Computed values

We ran r²SCAN on HSE06 geometries on a W-on-Hf substitution paired with an Y-on-Zr substitution ($\mathrm{W_{Hf}}$–$\mathrm{Y_{Zr}}$) in ZrHfO$_4$ (Pc) (polar orthorhombic phase, Hf and Zr in alternate (001) planes, charge -1, spin 1, about C1 symmetry, nucleus: Hf with 7 O at 2.05 to 2.24 Å, 3.52 Å from the atom with the most spin) (remark: hardly checked against measurements for such a metal; the isotropic part lacks core polarization) and found that its A$_{iso}$(¹⁷⁷Hf) is 5.28 MHz and its ¹⁷⁷Hf anisotropic hyperfine parameter b (A∥ = a + 2b) is 0.30 MHz.
When Zr on Hf's site next to interstitial O in HfO2 (Pca21) (charge +1, spin 1/2, about C1 symmetry, nucleus: Hf with 7 O at 2.03 to 2.25 Å, 4.56 Å from the atom with the most spin) is calculated with r²SCAN on HSE06 geometries (remark: this charge is never the stable one; the electron may be partly the host's own; the isotropic part lacks core polarization), the A$_{iso}$(¹⁷⁷Hf) is 6.87 MHz and the ¹⁷⁷Hf anisotropic hyperfine parameter b (A∥ = a + 2b) is 1.14 MHz.